1. KLiZnS$_2$ (space group I-4m2, no. 119): r²SCAN shifted to the HSE06 gap refractive index n (λ → ∞) 2.06, ε$_{inf}$ 4.23, refractive index at a wavelength of 589 nm 2.13, long-wavelength Δn 0.043, birefringence (λ = 589 nm) 0.050, Abbe coefficient 20